formula	system	theory	remark	result
initially bare Si(111), with adatoms and rest atoms (2×2), after adsorbing 10.4 Cl per nm²	1.53 nm² cell	r2SCAN+rVV10	a rebuilt layer, which a real surface needn't reach	mean Bader charge before modification of surface Si bonded to 1 Cl of the added atoms 0.02 e; mean Bader charge of surface Si bonded to 1 added Cl, after modification 0.70 e; initial mean bond distance to back-bonded Si neighbours, intact bonds, for surface Si that takes up 1 added Cl 2.388 Å; avg. Si-Si back bond length, modified surface, intact bonds, surface Si with 1 added Cl 2.350 Å
amorphous In2O3	O atom (bonded to 4 In at 2.10 to 2.45 Å), defect-free, quenched sample 5	LAK on r2SCAN geometries	such values missed their lab check; a learned potential made the glass	C_Q(¹⁷O) -3.30 MHz